Simulation summary

With ωB97M-V//ωB97X-D3(BJ), we obtain for gaseous CoF(CO)⁺ (cation of: carbonylfluorocobalt) a ground-state 2S + 1 value of 4.
With ωB97M-V//PBE0-D3(BJ), we obtain for gaseous MoCl(OH)4 a spin multiplicity of the lowest-energy spin state of 2.
Calculations on gaseous OsI (name: osmium monoiodide) with ωB97M-V//ωB97X-D3(BJ) yield a ground-state 2S + 1 value of 4.
Calculations on gaseous BH(OtBu)⁻ (anion of: (tert-butoxo)hydridoboron) with ωB97M-V//ωB97X-D3(BJ) yield a ground-state 2S + 1 value of 1.
With ωB97M-V//ωB97X-D3(BJ), we obtain for gaseous MoH(CO)4 (name: tetracarbonylhydridomolybdenum) a ground-state 2S + 1 value of 2.
With ωB97M-V//ωB97X-D3(BJ), we obtain for gaseous Ti(OEt)3⁻ (anion of: triethoxotitanium) a ground-state 2S + 1 value of 1.
Calculations on gaseous IrCl(cod) (cod: 1,5-cyclooctadiene) with ωB97M-V//PBE0-D3(BJ) yield a spin multiplicity of the lowest-energy spin state of 1.
With ωB97M-V//ωB97X-D3(BJ), we obtain for gaseous Co(SiCl3)(CO)2⁻ (anion of: dicarbonyl(trichlorosilyl)cobalt) a ground-state 2S + 1 value of 2.
With ωB97M-V//ωB97X-D3(BJ), we obtain for gaseous Al(iBu) (name: isobutylaluminium) a ground-state 2S + 1 value of 1.
With ωB97M-V//ωB97X-D3(BJ), we obtain for gaseous WF(OH)⁺ (cation of: fluoro(hydroxo)tungsten) a ground-state 2S + 1 value of 4.
With ωB97M-V//ωB97X-D3(BJ), we obtain for gaseous BeBr⁻ (anion of: beryllium monobromide) a ground-state 2S + 1 value of 1.
With ωB97M-V//ωB97X-D3(BJ), we obtain for gaseous NI2⁻ (in loosely held pieces, anion of: nitrogen diiodide) a ground-state 2S + 1 value of 3.